Simulation summary

When Y7CoIrTe2 (Cm) is calculated with r2SCAN, the mean distance from Co to its 7 nearest neighbours is 2.873 Å and the mean distance from Ir to its 7 nearest neighbours is 2.894 Å.

We ran HSE06 on CoSbP (P2_1/c, no. 14) and found that its mean distance from Co to its 7 nearest neighbours is 2.406 Å.

We ran HSE06 on Rh3CoAs4P4 (P1, no. 1) and found that its mean distance from Co to its 7 nearest neighbours is 2.382 Å.